* ZnO (P42/mnm), (100) surface, 5.5 Å film: rigid-ion Morse (force field) surface energy 0.9 J m⁻²
* GaAlS3 (C2/m, #12), (001) surface, 13.5 Å thin film: DFT-r2SCAN surface energy 0.7 J m⁻²
* Fe3Co2 (R-3m, #166), (0001) surface, 12.3 Å thin film: DFT-r2SCAN (remark: doubtful: it includes the strain energy of another functional's geometry) surface energy 2.9 J m⁻²
* ordered Ga0.2Al0.8As (Imm2, #44), (100) surface, 8.0 Å thin film: PET-OMat-S+D3(BJ) (machine-learned potential) surface energy 0.9 J m⁻²
* C40 tungsten disilicide, (0001) surface, 4.4 Å thin film: PET-MAD-S 1.6 (machine-learned potential) surface energy 2.1 J m⁻²
* HfZr2CN2 (I4mm, #107), (110) surface, 9.2 Å thin film: DFT-PBE surface energy 1.4 J m⁻²
* ordered ReSi0.5Ge0.5 (P21, #4), (100) surface, 14.6 Å thin film: PET-OMat-S (machine-learned potential) surface energy 1.7 J m⁻²
* corundum-type indium(III) sulfide, (0001) surface, 11.6 Å thin film: WC (remark: doubtful: it includes the strain energy of another functional's geometry) surface energy 0.2 J m⁻²
* Ga3P2As (Imm2, #44), (100) surface, 3.9 Å thin film: DFT-PBEsol surface energy 0.7 J m⁻²
* tantalum diarsenide (TaAs2) (C2/m, #12), (001) surface, 13.5 Å thin film: DFT-PBEsol surface energy 2.1 J m⁻²
* Sn4Ge3 (C2/m, #12), (001) surface, 6.1 Å thin film: optB88-vdW (remark: doubtful: it includes the strain energy of another functional's geometry) surface energy 0.4 J m⁻²
* ZnSiO3 (C2/m), (100) surface, 5.9 Å film: rigid-ion Morse (force field) (remark: doubtful: this method may have relaxed the cell to another structure than the given one) surface energy 0.6 J m⁻²